Calculated properties

DFT-r2SCAN run on scandium beryllium aluminum carbide ScBeAlC2 in P21/m, No. 11 finished: formation energy = -0.5 eV atom⁻¹
DFT-r2SCAN run on MgNaSbO4 in P1, No. 1 finished: formation energy = -2.1 eV atom⁻¹
r2SCAN+rVV10 run on yttrium telluride YTe5 in Cmcm, No. 63 finished: formation energy = -0.6 eV atom⁻¹
rev-vdW-DF2 run on Pb2CaO2Br2 in C2/m, No. 12 finished: formation energy = -1.7 eV atom⁻¹
DFT-r2SCAN run on Th16As2O29 in Fmm2, No. 42 finished: formation energy = -3.8 eV atom⁻¹
r2SCAN+rVV10 run on Cu2Pb3Si2S8 in C2, No. 5 finished: formation energy = -0.6 eV atom⁻¹
DFT-r2SCAN run on Sc2Ti2O7 in Fd-3m finished: formation energy = -3.5 eV atom⁻¹
r2SCAN+rVV10 run on spinel Sc2MgS4 finished: formation energy = -2.1 eV atom⁻¹
DFT-r2SCAN run on ZrIrZn intermetallic in Pnma, No. 62 finished: formation energy = -0.7 eV atom⁻¹
DFT-PBE run on ThIr3 intermetallic in Pm-3m, No. 221 finished: formation energy = -0.6 eV atom⁻¹
DFT-r2SCAN run on Pd4As3Se5 in R3, No. 146 finished: formation energy = -0.4 eV atom⁻¹
DFT-r2SCAN run on TiIn4Ge3O14 in P21, No. 4 finished: formation energy = -2.0 eV atom⁻¹
r2SCAN+rVV10 run on LiTiON in Pmmn finished: formation energy = -2.3 eV atom⁻¹
r2SCAN+rVV10 run on Ce4H7N7 in Cm, No. 8 finished: formation energy = -1.0 eV atom⁻¹
DFT-r2SCAN run on cubic FeVSb finished: formation energy = -0.1 eV atom⁻¹
DFT-r2SCAN run on lanthanum platinum germanide LaPtGe2 in Immm, No. 71 finished: formation energy = -1.0 eV atom⁻¹